DFT results

Within LDA, Pb3Hg2S4Se (I-4m2) is found to have a mean electron mass of 1.02 m_e.
RhC6N6H3 (P-31m) ((0001)-plane biaxial strain: +1.2%) was studied in r²SCAN, where its mean electron mass equals 2.01 m_e.
Within r2SCAN+D3(BJ), GaCuMg2Se4 (I-4) is found to have a mean electron mass of 0.18 m_e.
Ba2ZrGeO6 (P4/mmm) was studied in r²SCAN, where its mean electron mass equals 0.39 m_e.